{"formula": "Hf2CoAl3", "sg": "P63/mmc", "xc": "hybrid DFT (HSE06)", "DOS within ~0.4 eV of EF [states/eV per atom]": 0.436, "spin polarisation in the vicinity of the Fermi level [%]": 15.15, "largest single-site spin moment (m_max) [Bohr magnetons]": 1.725}
{"formula": "Y7Pd2Se2", "sg": "Imm2", "case": "neutral Pd vacancy, 33-atom simulation cell", "xc": "MVS", "DOS within ~0.4 eV of EF [states/eV per atom]": 0.824}
{"formula": "ZnNbF6", "sg": "P312", "case": "neutral F interstitial, 24-atom simulation cell", "xc": "r²SCAN+SOC", "DOS within ~0.4 eV of EF [states/eV per atom]": 0.631}
{"formula": "Rh2NiIn3", "sg": "P-3m1", "xc": "WC", "DOS within ~0.4 eV of EF [states/eV per atom]": 0.554}
{"formula": "V3Mo5N8", "sg": "P2/m", "case": "neutral Mo vacancy (site 1 of 4), 32-atom simulation cell", "xc": "optB88-vdW", "DOS within ~0.4 eV of EF [states/eV per atom]": 0.434}
{"formula": "Sc2NiAl", "sg": "Pmm2", "case": "neutral Sc vacancy (14-fold site), 32-atom simulation cell", "xc": "DFT (r2SCAN)", "DOS within ~0.4 eV of EF [states/eV per atom]": 0.616}
{"formula": "CuNi3Sn2Sb", "sg": "Cm", "case": "neutral Ni on the Sn site (6-fold site), 35-atom simulation cell", "xc": "hybrid DFT (HSE06)", "DOS within ~0.4 eV of EF [states/eV per atom]": 0.370}
{"formula": "LaZr2CrN4", "sg": "P21/m", "xc": "vdW-DF-cx", "DOS within ~0.4 eV of EF [states/eV per atom]": 0.472}
{"formula": "CaW2B6", "sg": "Immm", "xc": "rMS-RPBEl", "DOS within ~0.4 eV of EF [states/eV per atom]": 0.273}
{"formula": "YbRh2Si2", "sg": "I4/mmm", "case": "neutral Rh vacancy, 25-atom simulation cell", "xc": "DFT (PBEsol)", "remark": "doubtful", "DOS within ~0.4 eV of EF [states/eV per atom]": 2.621}
{"formula": "NbWCr2", "sg": "P4/mmm", "case": "Mo substituting for W, 1 in 8", "xc": "DFT (r2SCAN)", "DOS within ~0.4 eV of EF [states/eV per atom]": 0.620}
{"formula": "Cr3Si-type Mo3Pt", "case": "substitutional Si impurity at the Pt site, 1 of 8 replaced", "xc": "DFT (PBEsol)", "DOS within ~0.4 eV of EF [states/eV per atom]": 0.902}
{"formula": "double perovskite Ba2LuIrO6", "case": "substitutional Pt impurity at the Ir site, 1 of 4 replaced", "xc": "DFT (r2SCAN)", "DOS within ~0.4 eV of EF [states/eV per atom]": 0.235, "spin polarisation in the vicinity of the Fermi level [%]": -89.47, "cell spin magnetic moment [Bohr magnetons]": 7, "largest single-site spin moment (m_max) [Bohr magnetons]": 1.067}
{"formula": "Ti2WTa2C5", "sg": "R3m", "xc": "DFT (PBEsol)", "DOS within ~0.4 eV of EF [states/eV per atom]": 0.308}
{"formula": "Ba2PtInO6", "sg": "Fm-3m", "case": "neutral O vacancy, 30-atom simulation cell", "xc": "DFT (r2SCAN)", "DOS within ~0.4 eV of EF [states/eV per atom]": 0.500}
{"formula": "Nb6MnAl", "sg": "Pm-3", "case": "substitutional Cr impurity at the Mn site, 1 of 4 replaced", "xc": "DFT (LDA)", "DOS within ~0.4 eV of EF [states/eV per atom]": 0.829}
{"formula": "Fe3AlSi2", "sg": "P6/mmm", "xc": "DFT (PBEsol)", "DOS within ~0.4 eV of EF [states/eV per atom]": 0.653, "spin polarisation in the vicinity of the Fermi level [%]": -54.49, "largest single-site spin moment (m_max) [Bohr magnetons]": 1.385, "MAE per atom (> 0 for easy axis) [meV atom⁻¹]": 0.103, "Ku [MJ/m³]": 1.261, "μ_orb of the most magnetic element [Bohr magnetons]": 0.048}
{"formula": "CaCo6Sb4", "sg": "P-6m2", "case": "neutral Co vacancy (11-fold site), 33-atom cell", "xc": "DFT (r2SCAN)", "DOS within ~0.4 eV of EF [states/eV per atom]": 0.570, "spin polarisation in the vicinity of the Fermi level [%]": -22.93, "cell spin magnetic moment [Bohr magnetons]": 16.78, "largest single-site spin moment (m_max) [Bohr magnetons]": 1.425}
{"formula": "BaPt4Pd8", "sg": "C2/m", "case": "neutral Pd-on-Pt antisite, 26-atom cell", "xc": "DFT (PBEsol)", "DOS within ~0.4 eV of EF [states/eV per atom]": 1.209}
{"formula": "W2Rh3Zn", "sg": "P4/mmm", "case": "neutral Zn vacancy, 24-atom simulation cell", "xc": "hybrid DFT (HSE06)", "DOS within ~0.4 eV of EF [states/eV per atom]": 0.541}
{"formula": "SrMgInAl2", "sg": "Imm2", "case": "Ba substituting for Sr, 1 in 9", "xc": "DFT (PBEsol)", "DOS within ~0.4 eV of EF [states/eV per atom]": 0.309}
{"formula": "MgCo2P2", "sg": "I4/mmm", "case": "substitutional Ca impurity at the Mg site, 1 of 5 replaced", "xc": "HSEsol", "DOS within ~0.4 eV of EF [states/eV per atom]": 0.393}
{"formula": "Nb3CrAl2C2", "sg": "P3m1", "case": "neutral Al vacancy (12-fold site), 32-atom simulation cell", "xc": "hybrid DFT (HSE06)", "DOS within ~0.4 eV of EF [states/eV per atom]": 0.370}
{"formula": "Cs2TcF6", "sg": "P-3m1", "case": "neutral F interstitial, 27-atom simulation cell", "xc": "DFT (r2SCAN)", "DOS within ~0.4 eV of EF [states/eV per atom]": 0.799}
{"formula": "Al4Zr2C5", "sg": "R-3m", "case": "substitutional Hg impurity at the Al site (site 1 of 2), 8.33% Hg doping", "xc": "DFT (r2SCAN)", "DOS within ~0.4 eV of EF [states/eV per atom]": 0.205}
{"formula": "alpha-Sr2VO4", "sg": "I4/mmm", "case": "Co substituting for V, 1 in 5", "xc": "DFT (r2SCAN)", "remark": "doubtful: the run may have ended in a false, metastable or unconverged electronic or spin state", "DOS within ~0.4 eV of EF [states/eV per atom]": 0.245, "spin polarisation in the vicinity of the Fermi level [%]": 32.59, "cell spin magnetic moment [Bohr magnetons]": 5.932, "largest single-site spin moment (m_max) [Bohr magnetons]": 2.812}
{"formula": "Ir3Ni4", "sg": "I4/mmm", "xc": "DFT (r2SCAN)", "DOS within ~0.4 eV of EF [states/eV per atom]": 1.409}
{"formula": "UIrSi", "sg": "Pnma", "case": "neutral He interstitial defect, 24-atom simulation cell", "xc": "PBEsol+D3(BJ)", "DOS within ~0.4 eV of EF [states/eV per atom]": 1.670, "spin polarisation in the vicinity of the Fermi level [%]": 46.79, "cell spin magnetic moment [Bohr magnetons]": 9.56}
{"formula": "Hf6ZrN7", "sg": "C2/m", "case": "substitutional S impurity at the N site (site 3 of 4), 1 of 21 replaced", "xc": "r²SCAN+rVV10", "DOS within ~0.4 eV of EF [states/eV per atom]": 0.305}
{"formula": "Pt7Al", "sg": "Fm-3m", "case": "substitutional Ge impurity at the Al site, 1 of 4 replaced", "xc": "hybrid DFT (HSE06)", "DOS within ~0.4 eV of EF [states/eV per atom]": 0.753}
{"formula": "Ti2CoGa", "sg": "P4/mmm", "case": "substitutional Ni impurity at the Co site, 1 of 8 replaced", "xc": "DFT (PBEsol)", "DOS within ~0.4 eV of EF [states/eV per atom]": 1.024}
{"formula": "Rh5GaS8", "sg": "F222", "xc": "hybrid DFT (HSE06)", "DOS within ~0.4 eV of EF [states/eV per atom]": 0.053}